Simulation summary

C20H8N2S4 in P21/c, at 2 GPa / HSE06+D3 / distance from hydrogen to the furthest atom in its first coordination sphere: 1.080 Å / volume change: -11.05 %
C2H2N2S2 in #61, at 1.5 GPa / r2SCAN+D3(BJ) / distance from hydrogen to the furthest atom in its first coordination sphere: 1.081 Å / volume change: -8.690 %
C18H12N4 in #2, ε_biax = -1.5% in the (001) plane / HSE06+D3 / distance from hydrogen to the furthest atom in its first coordination sphere: 1.093 Å
C4H8N10O8 in #2, ε_biax = -1.5% in the (001) plane / r2SCAN+D3(BJ) / distance from hydrogen to the furthest atom in its first coordination sphere: 1.033 Å / relative change in the (001) interplanar spacing: 1.633 %
C34H30N4S2 in #2 / r2SCAN+D3(BJ) / distance from hydrogen to the furthest atom in its first coordination sphere: 1.097 Å
C2H6Br5SeTa in #36, ε_biax = +1.6% in the (100) plane / r2SCAN+D3(BJ) / distance from hydrogen to the furthest atom in its first coordination sphere: 1.088 Å / relative change in the (100) interplanar spacing: -0.578 %
n-butane (C4H10), at 4 GPa / HSE06+D3 / distance from hydrogen to the furthest atom in its first coordination sphere: 1.093 Å / volume change: -21.18 %
C4H5N3O2 in #1 / r2SCAN+D3(BJ) / distance from hydrogen to the furthest atom in its first coordination sphere: 1.088 Å
C30H12O4 in #2, at 6 GPa / HSE06+D3 / distance from hydrogen to the furthest atom in its first coordination sphere: 1.080 Å / volume change: -19.10 %
C3H3BrO2 in #36, at 1 GPa / HSE06+D3 / distance from hydrogen to the furthest atom in its first coordination sphere: 1.099 Å / volume change: -6.763 %
C6H8N10O10 in P-1, +1.6% biaxial strain in the (010) plane / HSE06+D3 / distance from hydrogen to the furthest atom in its first coordination sphere: 1.028 Å / relative change in the (010) interplanar spacing: -1.233 %
C5H13O3P in #14, at 1 GPa / r2SCAN+D3(BJ) / distance from hydrogen to the furthest atom in its first coordination sphere: 1.093 Å / volume change: -6.136 %